Computed values

When a surface Co atom (bonded to 9 Co, and to 2 C of the adsorbate; 0.1 Å above the adsorbate-free surface's top heavy atom; one of 3 alike) beside intact adsorbed thiophene on pristine Co(0001) (coverage 1.19 per nm²) is calculated with RPBE ΔSCF on r2SCAN+rVV10 geometries (remark: its lab check passed, but had no case like this; its calibration, in a metal, may not carry over; at best metastable, as a reacted form is lower; about the mean of a spin-split line), the Co 2p3/2 BE (vs. E_F, one-point calibration to experiment) is 778.24 eV.